Calculated properties

| Crystal | Space group | System | Theory | Remark | Result |
|---|---|---|---|---|---|
| reaction ScCp3* → ScCp2* + (Cp)* on Sc/Si-terminated ScSi(010) (axes c < a < b) | - | - | harmonic transition-state theory on RPBE//rev-vdW-DF2 | an adsorbate's ring lies on the surface, and has nearly left its metal; only an estimate, as no saddle converged | log10 k$_{fwd}$ (s⁻¹) at 200 °C 13.0; log10 k$_{fwd}$ (s⁻¹) at 300 °C 13.1; log10 k$_{fwd}$ (s⁻¹) at 400 °C 13.1 |
| substitutional N on an O site near the amorphous Al$_2$O$_3$/amorphous InGaZn$_4$O$_7$ interface | - | 2.3 Å from interface 1 in a-Al$_2$O$_3$, coordinated by 4 Al | HSE | one site in one model; a metastable level; includes a wider rearrangement of the stack; not converged with the cell's size; its depth differs with its charge; this method missed its lab check; includes rebonding | unrelaxed trap level (+2 → +3, initial-state geometry) above the valence band top of amorphous InGaZn$_4$O$_7$ -0.19 eV; E$_{rel}$ (q: +2 → +3, after the vertical transition) 2.46 eV; configuration coordinate displacement ΔQ for the +3/+2 transition 26.6 amu^½ Å |
| reaction Ni(CH$_2$CHCH$_2$)$_2$* → Ni(CH$_2$CHCH$_2$)(CH$_2$CCH$_2$)* + H* on Ni-terminated δ-Ni$_2$Si(100) (axes b < a < c) precovered with 2.9 CH$_2$CHCH$_2$ per nm² | - | lateral cell area: 1.05 nm² | optB88-vdW//rev-vdW-DF2 | the same calculation in rev-vdW-DF2 missed its lab check on clean surfaces' barriers; the layer rearranges into a higher form than its reference, and a lower one may exist; it binds differently on the clean surface | coverage-induced shift of the transition-state energy from its clean-surface value, both relative to the gas phase 2.35 eV |
| h-BN | No. 194 | complex of a substitutional Be impurity at the B site and a N vacancy, at the measured lattice, charge +2, atom: N with 2 B at 1.39 to 1.44 Å and 1 Be at 1.57 Å, 1.6 Å from the defect | PBEsol ΔSCF on r2SCAN geometries | such values missed their lab check | N 1s XPS chemical shift relative to the defect-free host 0.24 eV |
| pristine C54 TiSi$_2$(001) | - | Cl atom (bonded to Ti of the surface; one of 2 alike) of reacted SiCl2 (split into Si (on Si and Ti) and 2 × Cl (on Ti)), surface coverage 0.64 nm⁻² | r2SCAN+rVV10 | the thin slab distorts; the surface is metastable, as it has a lower form; other products may be lower | adsorbate–substrate bond distance d(Cl–Ti) 2.26 Å; height along the surface normal, measured from the adsorbate-free slab's topmost heavy atom 2.4 Å |
| hexagonal GaN | - | complex of a substitutional Al impurity at the Ga site and a substitutional Mn impurity at the Ga site, charge +1, spin 3/2, about C1 symmetry, nucleus: Ga with 4 N at 1.93 to 2.00 Å, 3.19 Å from the atom with the most spin | DD-PBE0 on HSE06 geometries | the isotropic part lacks core polarization | Fermi contact term for ⁶⁹Ga 23.3 MHz; dipolar hyperfine coupling T(⁶⁹Ga) (A∥ = A$_{iso}$ + 2T) 1.58 MHz |
| one P atom on unsupported pristine monolayer MoS$_2$ in the 1H phase | - | at the transition state for permeation | rev-vdW-DF2 on r2SCAN+rVV10 geometries | - | total m$_{spin}$ 1 Bohr magnetons |
| F at the Σ11 (113)[1-10] symmetric tilt grain boundary in fcc Al | - | substituting for Al, 2.52 solute atoms per nm² | r²SCAN | - | minimum F-Al distance 1.82 Å; solute-induced expansion normal to the boundary (relative to the clean boundary) 0.06 Å |